Relaxed structures from a DFT study of F on C's site at the C core of the Lomer edge dislocation in SiC (F-43m)

They can include metastable forms and reference structures, such as a clean host or a free molecule. Learned potentials proposed many of the starting structures, and made any amorphous part.

The defect in the dipole's cell (C279FSi280, net moment 1 μB), relaxed in r2SCAN:
560
Lattice="15.3561 -15.482 -1.5404 15.3562 15.482 1.5401 0 0 12.3218" pbc="T T T"
Si 15.35 -13.802 -0.001
C 16.992 -12.714 -0.001
C 13.952 -12.634 -0.001
Si 15.748 -9.397 -0.002
Si 18.825 -9.443 -0.002
Si 12.736 -9.325 -0.001
Si 9.727 -9.218 -0.001
C 20.423 -8.356 -0.003
C 14.272 -8.269 -0.002
C 17.308 -8.307 -0.002
C 8.186 -8.205 -0.001
C 11.266 -8.216 -0.001
Si 6.647 -5.167 -0.001
Si 9.719 -5.168 -0.001
Si 12.722 -5.078 -0.001
Si 15.709 -4.997 -0.002
Si 18.782 -4.965 -0.006
Si 21.905 -4.917 -0.019
Si 25.097 -4.846 0.021
C 8.184 -4.18 -0.001
C 5.179 -4.062 -0.001
C 11.188 -4.063 -0.001
C 14.147 -3.91 -0.001
C 17.184 -3.867 -0.002
C 20.283 -3.81 -0.005
C 23.448 -3.718 -0.003
C 26.718 -3.719 0.032
Si 7.04 -1.041 -0.001
Si 9.335 -1.04 -0.001
Si 4.192 -0.675 -0.001
Si 12.187 -0.676 -0.001
Si 1.157 -0.573 -0.002
Si 15.231 -0.582 -0.002
Si 18.324 -0.519 -0.003
Si 28.808 -0.48 -0.013
Si 21.508 -0.391 -0.001
C 15.115 -14.881 1.545
Si 14.091 -11.554 1.544
Si 17.135 -11.625 1.541
C 18.765 -10.557 1.54
C 15.674 -10.484 1.541
C 12.682 -10.378 1.54
Si 8.184 -7.192 1.539
Si 11.265 -7.195 1.539
Si 14.276 -7.202 1.539
Si 17.309 -7.2 1.539
Si 20.413 -7.214 1.539
Si 23.53 -7.2 1.539
C 6.639 -6.183 1.539
C 9.728 -6.183 1.539
C 12.767 -6.125 1.539
C 15.772 -6.088 1.539
C 18.843 -6.084 1.539
C 21.955 -6.048 1.539
Si 8.185 -3.178 1.539
Si 5.256 -3.02 1.539
Si 11.114 -3.02 1.539
Si 14.015 -2.825 1.539
Si 17.038 -2.766 1.539
Si 20.108 -2.691 1.539
Si 23.107 -2.695 1.539
Si 26.903 -2.408 1.541
C 6.773 -2.05 1.539
C 9.598 -2.05 1.539
C 3.944 -1.756 1.539
C 12.429 -1.758 1.539
C 15.43 -1.67 1.539
C 18.48 -1.617 1.539
C 21.568 -1.533 1.539
F 24.182 -1.491 1.539
C 28.633 -1.543 1.539
Si 6.246 1.44 1.539
Si 10.136 1.439 1.539
Si 3.069 1.605 1.539
Si 13.319 1.601 1.539
Si 16.408 1.662 1.539
Si 19.436 1.747 1.539
Si 27.705 1.793 1.539
Si 22.282 2.039 1.539
Si 24.864 2.056 1.539
C 8.19 2.414 1.539
C 4.793 2.661 1.539
C 11.59 2.66 1.539
C 14.756 2.759 1.539
C 17.814 2.822 1.539
C 20.721 3.015 1.539
C 26.404 3.042 1.539
C 23.562 3.287 1.539
Si 6.62 5.95 1.539
Si 9.75 5.956 1.54
Si 12.898 6.05 1.54
Si 15.98 6.087 1.54
Si 18.996 6.152 1.539
Si 22.005 6.259 1.539
C 8.181 7.119 1.54
C 11.293 7.143 1.541
C 14.413 7.186 1.541
C 17.456 7.212 1.54
C 20.463 7.263 1.539
Si 18.997 10.406 1.539
Si 15.997 10.498 1.54
C 14.519 11.637 1.544
C 17.571 11.576 1.54
Si 12.889 10.575 1.558
C 26.718 -3.72 3.048
Si 15.341 -13.804 3.086
C 16.987 -12.715 3.083
C 13.945 -12.632 3.091
Si 15.747 -9.396 3.082
Si 18.824 -9.443 3.081
Si 12.735 -9.324 3.081
Si 9.726 -9.219 3.078
C 20.422 -8.355 3.082
C 14.271 -8.269 3.08
C 17.308 -8.306 3.081
C 8.185 -8.206 3.079
C 11.265 -8.216 3.079
Si 6.647 -5.168 3.08
Si 9.719 -5.168 3.08
Si 12.722 -5.078 3.08
Si 15.709 -4.996 3.081
Si 18.782 -4.965 3.084
Si 21.905 -4.917 3.097
Si 25.098 -4.846 3.058
C 8.183 -4.181 3.08
C 5.179 -4.062 3.08
C 11.187 -4.063 3.08
C 14.146 -3.91 3.08
C 17.184 -3.866 3.08
C 20.283 -3.809 3.083
C 23.448 -3.718 3.081
Si 7.04 -1.041 3.08
Si 9.335 -1.04 3.08
Si 4.192 -0.675 3.08
Si 12.187 -0.676 3.08
Si 1.157 -0.573 3.081
Si 15.231 -0.583 3.08
Si 18.325 -0.519 3.081
Si 28.809 -0.48 3.091
Si 21.508 -0.391 3.079
Si 25.761 -0.351 3.133
C 5.908 0.381 3.08
C 10.471 0.38 3.08
C 2.821 0.523 3.08
C 13.565 0.517 3.08
C 16.647 0.575 3.08
C 19.745 0.659 3.079
C 27.428 0.734 3.103
C 22.759 0.997 3.067
C 24.428 1.004 3.054
Si 8.189 3.584 3.08
Si 4.914 3.766 3.08
Si 11.464 3.768 3.08
Si 14.602 3.854 3.08
Si 17.656 3.912 3.079
Si 20.617 4.077 3.076
Si 26.486 4.093 3.08
Si 23.552 4.263 3.073
C 6.598 4.79 3.08
C 9.776 4.792 3.08
C 12.966 4.928 3.08
C 16.064 4.992 3.079
C 19.06 5.092 3.078
C 22.02 5.248 3.077
C 25.075 5.256 3.078
Si 11.287 8.298 3.08
Si 14.398 8.303 3.08
Si 17.442 8.284 3.079
Si 20.459 8.286 3.079
C 12.853 9.428 3.08
C 15.942 9.403 3.079
C 18.954 9.358 3.079
C 9.724 9.463 3.08
Si 14.675 12.744 3.079
Si 17.708 12.662 3.08
C 16.302 13.825 3.08
C 15.08 -14.898 4.62
Si 14.086 -11.554 4.626
Si 17.131 -11.626 4.623
C 18.763 -10.558 4.622
C 15.671 -10.483 4.624
C 12.678 -10.377 4.621
Si 8.184 -7.194 4.62
Si 11.264 -7.195 4.62
Si 14.277 -7.201 4.621
Si 17.313 -7.198 4.622
Si 20.418 -7.213 4.626
Si 23.537 -7.197 4.618
C 6.639 -6.184 4.62
C 9.728 -6.184 4.62
C 12.768 -6.125 4.62
C 15.775 -6.087 4.621
C 18.848 -6.084 4.624
C 21.962 -6.049 4.63
Si 8.185 -3.177 4.62
Si 5.252 -3.019 4.62
Si 11.118 -3.02 4.62
Si 14.028 -2.824 4.62
Si 17.076 -2.764 4.62
Si 20.226 -2.678 4.62
Si 26.834 -2.657 4.615
Si 23.513 -2.529 4.61
C 6.771 -2.05 4.62
C 9.6 -2.05 4.62
C 3.935 -1.757 4.62
C 12.436 -1.759 4.62
C 15.45 -1.672 4.62
C 18.538 -1.617 4.62
C 28.543 -1.596 4.616
C 21.743 -1.493 4.619
C 25.318 -1.485 4.628
Si 6.243 1.439 4.62
Si 10.136 1.439 4.62
Si 3.063 1.604 4.621
Si 13.319 1.601 4.62
Si 16.408 1.662 4.621
Si 19.433 1.748 4.619
Si 27.694 1.79 4.639
Si 22.271 2.046 4.607
Si 24.857 2.052 4.612
C 8.189 2.414 4.62
C 4.79 2.661 4.621
C 11.59 2.66 4.62
C 14.755 2.759 4.62
C 17.812 2.824 4.62
C 20.714 3.02 4.612
C 26.397 3.043 4.622
C 23.558 3.286 4.606
Si 6.619 5.95 4.621
Si 9.75 5.956 4.619
Si 12.898 6.05 4.619
Si 15.979 6.087 4.619
Si 18.995 6.152 4.618
Si 22.004 6.258 4.617
C 8.181 7.12 4.62
C 11.293 7.144 4.618
C 14.413 7.186 4.618
C 17.456 7.212 4.618
C 20.463 7.262 4.618
Si 18.997 10.405 4.62
Si 15.997 10.498 4.619
Si 12.889 10.575 4.601
C 14.519 11.637 4.615
C 17.571 11.576 4.619
C 12.856 9.432 6.149
C 9.731 9.472 6.149
Si 15.323 -13.814 6.16
C 16.976 -12.72 6.16
C 13.924 -12.647 6.16
Si 15.749 -9.393 6.161
Si 18.827 -9.442 6.162
Si 12.734 -9.323 6.16
Si 9.723 -9.221 6.16
C 20.426 -8.355 6.163
C 14.272 -8.268 6.161
C 17.311 -8.305 6.162
C 8.184 -8.208 6.16
C 11.263 -8.217 6.16
Si 6.648 -5.168 6.16
Si 9.721 -5.167 6.16
Si 12.726 -5.077 6.16
Si 15.72 -4.993 6.16
Si 18.807 -4.954 6.161
Si 21.955 -4.879 6.161
Si 25.12 -4.867 6.156
C 8.185 -4.18 6.16
C 5.179 -4.062 6.16
C 11.19 -4.063 6.16
C 14.154 -3.91 6.16
C 17.202 -3.864 6.16
C 20.324 -3.796 6.161
C 26.753 -3.784 6.159
C 23.537 -3.686 6.154
Si 7.037 -1.04 6.16
Si 9.335 -1.04 6.16
Si 4.182 -0.676 6.16
Si 12.19 -0.677 6.16
Si 1.134 -0.578 6.16
Si 15.239 -0.584 6.16
Si 18.342 -0.52 6.161
Si 28.745 -0.51 6.16
Si 21.539 -0.375 6.161
Si 25.542 -0.369 6.162
C 5.903 0.38 6.16
C 10.473 0.379 6.16
C 2.808 0.519 6.16
C 13.568 0.516 6.16
C 16.654 0.574 6.16
C 19.752 0.663 6.16
C 27.341 0.68 6.16
C 22.728 1.049 6.16
C 24.365 1.055 6.16
Si 8.189 3.584 6.16
Si 4.912 3.766 6.161
Si 11.464 3.768 6.16
Si 14.602 3.854 6.16
Si 17.654 3.913 6.159
Si 20.613 4.079 6.155
Si 26.481 4.094 6.161
Si 23.548 4.261 6.152
C 6.598 4.789 6.161
C 9.777 4.793 6.16
C 12.966 4.929 6.159
C 16.064 4.993 6.159
C 19.058 5.094 6.157
C 22.018 5.247 6.155
C 25.071 5.256 6.158
Si 11.289 8.3 6.154
Si 14.399 8.303 6.154
Si 17.444 8.282 6.159
Si 20.46 8.284 6.16
C 15.944 9.402 6.158
C 18.956 9.357 6.16
Si 14.643 12.732 6.159
Si 17.696 12.661 6.16
C 16.278 13.818 6.159
C 15.08 -14.898 7.7
Si 14.086 -11.555 7.694
Si 17.131 -11.627 7.698
C 18.763 -10.559 7.699
C 15.671 -10.484 7.697
C 12.678 -10.377 7.699
Si 8.184 -7.194 7.7
Si 11.266 -7.195 7.7
Si 14.281 -7.2 7.7
Si 17.319 -7.195 7.7
Si 20.429 -7.203 7.7
Si 23.543 -7.197 7.7
C 6.64 -6.184 7.7
C 9.729 -6.183 7.7
C 12.77 -6.124 7.7
C 15.78 -6.086 7.7
C 18.859 -6.078 7.7
C 21.982 -6.032 7.7
Si 8.185 -3.177 7.7
Si 5.251 -3.019 7.7
Si 11.119 -3.019 7.7
Si 14.031 -2.824 7.7
Si 17.084 -2.763 7.7
Si 20.243 -2.672 7.7
Si 26.84 -2.664 7.7
Si 23.54 -2.536 7.7
C 6.771 -2.05 7.7
C 9.601 -2.05 7.7
C 3.933 -1.758 7.7
C 12.439 -1.759 7.7
C 15.454 -1.672 7.7
C 18.547 -1.617 7.7
C 28.537 -1.606 7.7
C 21.76 -1.488 7.7
C 25.325 -1.483 7.7
Si 6.239 1.438 7.7
Si 10.136 1.439 7.7
Si 3.055 1.602 7.7
Si 13.32 1.601 7.7
Si 16.409 1.661 7.7
Si 19.432 1.749 7.7
Si 27.659 1.76 7.7
Si 22.256 2.068 7.7
Si 24.838 2.075 7.7
C 8.19 2.415 7.7
C 4.786 2.659 7.7
C 11.59 2.661 7.7
C 14.756 2.76 7.7
C 17.81 2.825 7.7
C 20.701 3.032 7.7
C 26.389 3.043 7.7
C 23.544 3.305 7.7
Si 6.622 5.951 7.7
Si 9.752 5.957 7.699
Si 12.899 6.05 7.698
Si 15.98 6.087 7.699
Si 18.996 6.15 7.7
Si 22.005 6.253 7.7
C 8.186 7.121 7.7
C 11.295 7.145 7.697
C 14.414 7.186 7.697
C 17.457 7.211 7.699
C 20.465 7.259 7.7
Si 18.998 10.405 7.7
Si 12.912 10.543 7.698
Si 16.002 10.495 7.7
C 14.522 11.627 7.699
C 17.571 11.575 7.7
Si 15.341 -13.804 9.234
C 16.987 -12.716 9.237
C 13.945 -12.633 9.229
Si 15.748 -9.396 9.237
Si 18.827 -9.443 9.237
Si 12.736 -9.324 9.239
Si 9.726 -9.219 9.242
C 20.426 -8.355 9.236
C 14.273 -8.269 9.239
C 17.31 -8.306 9.238
C 8.185 -8.206 9.241
C 11.266 -8.216 9.24
Si 6.648 -5.168 9.24
Si 9.721 -5.167 9.24
Si 12.726 -5.077 9.24
Si 15.72 -4.994 9.24
Si 18.807 -4.954 9.239
Si 21.955 -4.879 9.239
Si 25.12 -4.867 9.245
C 8.185 -4.18 9.24
C 5.179 -4.062 9.24
C 11.191 -4.062 9.24
C 14.154 -3.91 9.24
C 17.202 -3.864 9.24
C 20.324 -3.797 9.239
C 26.753 -3.784 9.242
C 23.537 -3.686 9.247
Si 7.038 -1.041 9.24
Si 9.335 -1.04 9.24
Si 4.182 -0.676 9.24
Si 12.19 -0.677 9.24
Si 1.134 -0.579 9.24
Si 15.239 -0.584 9.24
Si 18.342 -0.52 9.24
Si 28.745 -0.51 9.24
Si 21.539 -0.375 9.239
Si 25.542 -0.369 9.237
C 5.903 0.38 9.24
C 10.473 0.379 9.24
C 2.808 0.519 9.24
C 13.568 0.516 9.24
C 16.654 0.574 9.24
C 19.752 0.663 9.24
C 27.341 0.68 9.24
C 22.728 1.049 9.24
C 24.365 1.055 9.24
Si 8.19 3.585 9.24
Si 4.913 3.766 9.24
Si 11.464 3.769 9.24
Si 14.602 3.855 9.24
Si 17.653 3.914 9.241
Si 20.613 4.079 9.245
Si 26.481 4.094 9.239
Si 23.548 4.261 9.248
C 6.6 4.79 9.24
C 9.778 4.794 9.24
C 12.966 4.931 9.24
C 16.063 4.995 9.241
C 19.058 5.094 9.243
C 22.018 5.247 9.245
C 25.071 5.256 9.242
Si 11.295 8.292 9.241
Si 14.405 8.295 9.241
Si 17.446 8.282 9.24
Si 20.461 8.284 9.24
C 12.866 9.415 9.241
C 15.947 9.4 9.24
C 18.957 9.357 9.24
C 9.74 9.46 9.241
Si 14.641 12.728 9.24
Si 17.695 12.661 9.24
C 16.274 13.815 9.24
C 15.115 -14.881 10.775
Si 14.091 -11.554 10.776
Si 17.135 -11.625 10.778
C 18.766 -10.558 10.779
C 15.674 -10.484 10.778
C 12.682 -10.378 10.779
Si 8.184 -7.192 10.781
Si 11.266 -7.195 10.78
Si 14.278 -7.202 10.779
Si 17.313 -7.199 10.778
Si 20.418 -7.213 10.774
Si 23.537 -7.198 10.782
C 6.639 -6.183 10.78
C 9.729 -6.183 10.78
C 12.769 -6.124 10.78
C 15.775 -6.088 10.779
C 18.848 -6.084 10.776
C 21.962 -6.049 10.77
Si 8.185 -3.177 10.78
Si 5.252 -3.019 10.78
Si 11.118 -3.02 10.78
Si 14.028 -2.824 10.78
Si 17.076 -2.764 10.78
Si 20.226 -2.678 10.78
Si 26.834 -2.657 10.786
Si 23.513 -2.529 10.79
C 6.771 -2.05 10.78
C 9.6 -2.05 10.78
C 3.935 -1.757 10.781
C 12.436 -1.759 10.781
C 15.45 -1.672 10.781
C 18.538 -1.617 10.781
C 28.543 -1.596 10.784
C 21.743 -1.493 10.781
C 25.318 -1.485 10.772
Si 6.244 1.439 10.78
Si 10.136 1.439 10.78
Si 3.063 1.604 10.779
Si 13.319 1.601 10.78
Si 16.408 1.662 10.779
Si 19.433 1.748 10.781
Si 27.694 1.79 10.76
Si 22.271 2.046 10.793
Si 24.857 2.053 10.787
C 8.191 2.415 10.78
C 4.79 2.66 10.78
C 11.59 2.661 10.78
C 14.755 2.76 10.78
C 17.811 2.824 10.78
C 20.713 3.02 10.788
C 26.397 3.043 10.778
C 23.558 3.286 10.794
Si 6.623 5.951 10.78
Si 9.752 5.957 10.782
Si 12.899 6.05 10.783
Si 15.98 6.087 10.783
Si 18.996 6.152 10.783
Si 22.004 6.258 10.783
C 8.186 7.121 10.781
C 11.295 7.145 10.784
C 14.414 7.186 10.784
C 17.457 7.212 10.782
C 20.464 7.262 10.782
Si 18.998 10.405 10.78
Si 12.912 10.543 10.783
Si 16.002 10.495 10.781
C 14.521 11.627 10.782
C 17.571 11.575 10.781
Si 25.76 -0.349 12.265
C 5.908 0.381 12.321
C 10.471 0.38 12.321
C 2.821 0.523 12.32
C 13.565 0.517 12.32
C 16.647 0.575 12.32
C 19.744 0.659 12.32
C 27.428 0.734 12.297
C 22.759 0.997 12.333
C 24.427 1.005 12.345
Si 8.19 3.584 12.321
Si 4.915 3.766 12.32
Si 11.464 3.768 12.321
Si 14.603 3.854 12.321
Si 17.656 3.913 12.321
Si 20.617 4.077 12.324
Si 26.486 4.093 12.319
Si 23.552 4.263 12.327
C 6.599 4.79 12.32
C 9.777 4.793 12.321
C 12.967 4.929 12.322
C 16.065 4.992 12.322
C 19.06 5.092 12.323
C 22.021 5.248 12.323
C 25.075 5.256 12.322
Si 11.289 8.3 12.327
Si 14.399 8.303 12.327
Si 17.443 8.283 12.322
Si 20.459 8.286 12.321
C 12.855 9.432 12.332
C 15.944 9.403 12.323
C 18.955 9.358 12.321
C 9.731 9.472 12.332
Si 14.642 12.733 12.322
Si 17.696 12.661 12.321
C 16.278 13.818 12.322
